1. B1 K1 N2 Na2 in I4/mmm, evaluated at temperature T = 300 K: r2SCAN median mean free path (MFP) of heat-conducting phonons 4.0 nm, median vg (heat carriers) 2.9 km/s, median relaxation time of heat-carrying phonons 1.5 ps